We ran RPBE//rev-vdW-DF2 on Cp adsorbed on Mo(110) precovered with 11.4 O per nm² (A = 1.75 nm²) (remark: the same calculation in rev-vdW-DF2 missed its lab check on clean surfaces; the layer has a lower arrangement that the search missed; the clean surface's cell may differ in width) and found that its change in adsorption energy from the clean surface (positive if weaker) is 1.15 eV. When Al(CH3CH(CH2)CH3)3 adsorbed on Al/Ni-terminated NiAl(110) precovered with 1.8 (Cp) per nm² (1.64 nm² cell) is calculated with RPBE//rev-vdW-DF2 (remark: the same calculation in rev-vdW-DF2 missed its lab check on clean surfaces; an adsorbed state may be short-lived; it binds differently on the clean surface), the change in adsorption energy from the clean surface (positive if weaker) is 0.28 eV. When SiH3 on Ru(0001) in the presence of preadsorbed acac (1.9 ligands/nm²) (1.59 nm² cell, acac: acetylacetonate) is calculated with rev-vdW-DF2 (remark: this method missed its lab check on clean surfaces; a bond is so stretched that an adsorbate may be little more than its pieces; the clean surface's cell may differ in width), the change in adsorption energy from the clean surface (positive if weaker) is 0.27 eV. We ran r²SCAN+rVV10//rev-vdW-DF2 on (CH3)2NNH2* on NH-precovered Rh(111), 7.9 NH nm⁻² (A = 1.01 nm²) (remark: the same calculation in rev-vdW-DF2 missed its lab check on clean surfaces; the slab's lower magnetic state isn't used; it binds differently on the clean surface) and found that its change in adsorption energy from the clean surface (positive if weaker) is 1.24 eV.